DFT results

Compound; Symmetry; System; Theory; Remark; Result; experimental value
TaZr3S8; R-3m, rhombohedral; nanosheet, 3 layers; HSE12; -; computed energy gap 0.00 eV; -
Ta3NbRu2; Amm2; -; optB86b-vdW; -; average volume per atom 16.5 Å^3/atom; -
Sr2ZnPAs; Cmc21; (100) surface, 8.4 Å film; HSE06; -; electron affinity (EA) 2.23 eV; -
CuNiSc; Cmcm, orthorhombic; (100) face, 5.9 Å film; PBEsol+DMFT; -; "largest screened d-shell local moment in the paramagnetic phase 0.025 Bohr magnetons; largest equal-time local magnetic moment of any d shell 0.975 Bohr magnetons; quasiparticle mass enhancement 1/Z 1.069"; -
HgCd5S3Se3; Cm, monoclinic; neutral Hg antisite on the Cd site (site 2 of 5), 36-atom cell, from the pure elements; r2SCAN+SOC; doubtful: it includes the strain energy of another functional's geometry; E_form 1.12 eV; -
PbSn2S2Se; P21; -; GW (G0W0@HSE06); -; "computed maximum bandgap in the neighbourhood of the Fermi energy 0.399 eV; computed electronic gap between occupied and empty levels 0.399 eV"; -
Fr2AgAuCl6; I4/mmm; (100) surface, 14.5 Å film; HSE06; -; computed direct band gap 2.210 eV; -
AlFeMn; P4/nmm, tetragonal; -; PBEsol; -; "a-axis lattice constant 2.798 Å; c-axis lattice parameter 8.731 Å; density 6.693 g/cm³; average nearest-neighbor distance 2.394 Å; smallest interatomic separation 2.331 Å"; -
rock-salt KBr; Fm-3m; (001) surface, 13.1 Å film; GW (G0W0@r2SCAN); doubtful; computed direct band gap 7.475 eV; bulk KBr (Fm-3m): band gap 7.4 eV
TiNb2Mo4Al; R-3m; (10-10) surface, 6.5 Å film; r2SCAN+SOC; -; electronic density of states near the Fermi level (within about 0.2 eV) 1.096 states/eV per atom; -
Sn2Si3C2Ge3; C2, monoclinic; neutral Ge antisite on the C site, 30-atom cell; PBEsol; -; electronic density of states near the Fermi level (within about 0.4 eV) 0.128 states/eV per atom; -
GaNiCo2Y4; Pmm2, orthorhombic; -; r²SCAN; -; average volume per atom 20.8 Å^3/atom; -